Simulation summary

atomic N adsorbed as a layer on the Si-terminated (021) face of ZrSi2, axes c < a < b, 4.9 N atoms/nm²; BEEF-vdW on rescaled rev-vdW-DF2 geometries (remark: the same calculation in rev-vdW-DF2 missed its lab check on pure metals); layer adsorption energy per N atom, referenced to NH3(g) minus 3/2 H2(g), exothermic negative 0.05 eV
a layer of atomic N on the Ru(10-11) surface, 4.5 N atoms/nm²; RPBE on rescaled rev-vdW-DF2 geometries (remark: the same calculation in rev-vdW-DF2 missed its lab check on pure metals); layer adsorption energy per N atom, referenced to NH3(g) minus 3/2 H2(g), exothermic negative 0.25 eV